First-principles data

Zn$_2$CoFeZr$_8$ [No. 139] by DFT-HSE06 -> magnetic moment per atom 0.17 Bohr magnetons per atom
Sn$_2$Rb$_2$O$_3$ [No. 166], sheared by +3.6% between the [1$\bar{1}$00] and [0001] axes by DFT-PBEsol (remark: without LO-TO splitting) -> maximum zone-center phonon frequency (no LO-TO splitting) 674 cm^-1
Mo$_2$Ti$_3$C$_2$N$_3$ [No. 160], under 12 GPa pressure by DFT-r2SCAN -> mean atomic volume 9.6 Å^3/atom
Cs4TlAs3 [Pmm2] by PET-MAD-S 1.6 (machine-learned potential) -> formation energy -0.50 eV per atom
Zr$_3$Hf$_3$Y$_4$O$_{18}$ [No. 8] by DFT-r2SCAN -> hole eff. mass (directional harmonic avg.) 1.346 m_0
MgSc2Pb2 [P4/mbm] by DFT (LDA) -> density of states within about 0.2 eV of the Fermi energy 0.510 states/eV per atom
LiScO$_2$ [No. 194] by DFT (LDA) -> hole eff. mass (directional harmonic avg.) 1.107 m_0
CrNa$_3$H$_6$ [No. 12], under biaxial strain of -1.5% in the (001) plane by mBJ -> theoretical bandgap energy 3.98 eV
Hf$_6$NO [No. 148] by DFT-PBEsol -> bulk modulus B$_0$ 159 GPa
Al$_5$Co$_2$Ti [No. 139] by EAM (force field) (remark: doubtful: it relaxed to a cell whose proportions differ from the given one's by over 8%) -> elastic stiffness constant C$_{44}$ 47.82 GPa, ν$_{VRH}$ 0.296, polycrystalline longitudinal sound velocity 5.561 km s⁻¹, transverse sound velocity v$_t$ of the polycrystalline aggregate 2.996 km s⁻¹, Debye temperature (elastic) 400.9 K
Ga6NPAs4 [Pm] by DFT-r2SCAN -> density of states within about 0.4 eV of the Fermi energy 0.021 states/eV per atom
C$_{20}$H$_{18}$ [No. 5], under biaxial strain of +2.4% in the (001) plane by SCC-DFTB+LJ (tight binding) -> theoretical lowest direct bandgap 3.727 eV
Ti3Ni4Ge4 [Immm], at 9 GPa by DFT (LDA) (remark: doubtful: the average over energy may be far from the value at the Fermi level itself, and can even change the other way) -> density of states within about 0.4 eV of the Fermi energy 0.575 states/eV per atom
Pb$_2$Rh$_3$S$_2$ [No. 166], under biaxial strain of -1.6% in the (0001) plane by DFT-r2SCAN -> density of states within about 0.2 eV of the Fermi energy 0.468 states/eV per atom, E$_{strain}$ 5.810 meV per atom, average of the two in-plane principal stresses (tension taken as positive) -3.311 GPa
Na$_2$SiSe$_3$ [No. 36], under biaxial strain of +0.5% in the (001) plane by DFT-r2SCAN -> mean atomic volume 27.9 Å^3/atom
PbIn$_2$Cl$_2$Br$_2$ [No. 12] by rVV10 -> lowest optical-branch frequency at the BZ center (negative for an imaginary mode) 23.55 cm^-1